crystal & space group & case & method & cell length a [Å] & lattice constant b [Å] & c-axis length [Å] & mass per unit volume [g cm⁻³] & mean nearest-neighbour distance [Å] & shortest V nearest-neighbour distance [Å] \\
\hline
Ti3VO8 & Cm & -1% biaxial strain in the (001) plane & PBEsol & 11.97 & 3.677 & 6.553 & 3.882 & 1.828 & 1.784 \\